Computed values

## CuAsTe (space group No. 164)
r2SCAN+SOC results
energy of formation: -0.02 eV/atom

## hcp Pt (space group P63/mmc)
GGA-PBEsol results
mean Fermi velocity: 3.579 10⁵ m/s